DFT results

| Crystal | Case | Method | Remark | Result |
|---|---|---|---|---|
| (100) germanium with a 2×1 dimer reconstruction and every dimer atom singly H-terminated | etch step (*Ge)2Ge(OH)2 + H2O(g) + H2O(g) → (*Ge)Ge(OH)3 + *GeH + H2O(g) (H2O breaking the Ge-Ge back bond, with a second H2O as the proton's relay; once the site has reacted with 1 H2O), in-plane cell area of 1.28 nm² | transition-state theory on RPBE//r²SCAN+rVV10 | r2SCAN+rVV10 missed its lab check on barriers | base-10 logarithm of the first-order rate constant in s⁻¹ for reaction of the adsorbed reactant at 25 °C -25.3; base-10 logarithm of the first-order rate constant in s⁻¹ for reaction of the adsorbed reactant at 250 °C -9.4 |
| α-cristobalite SiO$_{2}$(101) with a single-silanol surface concentration of 4.9 × 10¹⁴ cm⁻² | reaction O-BF2* + H2O → O-BF(OH)* + HF (co-reactant's ligand exchange; following O-H* + BF3 → O-BF2* + HF; the grafted B is bonded to one O of the surface), simulation cell of area 1.63 nm² | transition-state theory on HSE06-D3(BJ)//r²SCAN+rVV10 with a ωB97M-V cluster correction | r2SCAN+rVV10 missed its lab check on barriers; the products lie above the transition state | log10 of the first-order rate constant in s⁻¹ for barrier crossing from the adsorbed state at 300 °C 5.7; log10 of the first-order rate constant in s⁻¹ for barrier crossing from the adsorbed state at 400 °C 6.7 |